{"compound": "InN4Zr5", "space_group": "#12", "method": "optB88-vdW", "DOS within ~0.4 eV of EF [states/eV per atom]": 0.560}